DFT results

AuCu3-type YSn3 [Pm-3m], neutral Y-on-Sn antisite, 32-atom cell, Y-rich by PBEsol (remark: doubtful) => defect formation enthalpy ΔHf -1.33 eV